First-principles data

In the lab, unstrained Bi2O3 (P21/c) shows a refractive index of 2.45 (at 589 nm). r2SCAN+D3(BJ) predicts that epsilon-Bi2O3 [Pccn] (-1.5% biaxial strain in the (100) plane) has a mean electronic relative permittivity of 5.161 and a long-wavelength refractive index (mean over directions) of 2.272.
TM predicts that LaBiRuAlO6 [R3] has a formation energy of -2.25 eV/atom.